Formula & System & Theory & Remark & net Mo growth per cycle at 300 °C [atoms/nm²] & net Si growth per cycle at 300 °C [atoms/nm²] & net Mo growth per cycle at 400 °C [atoms/nm²] & net Si growth per cycle at 400 °C [atoms/nm²] \\
\hline
three-step thermal ALD process for MoSi2 with a MoO2Cl2 dose, a SiH4 dose and a H2 dose, in that order, on Mo/Si-terminated tetragonal MoSi2(110) & doses: 10 Pa for 2 s then 100 Pa for 10 s then 100 Pa for 10 s, with 5 s purges & a mean-field microkinetic model on optB88-vdW//rev-vdW-DF2 (worse than guessing on published processes) & this model missed its lab check; self-limited growth, with solid SiO2 favoured & 0.20 & 0.40 & 1.7 & 3.4 \\